ScRe2 (P6_3/mmc, no. 194) / r2SCAN meta-GGA / R at 555 nm: 63 % / reflectance contrast between polarisations at 555 nm: 3 points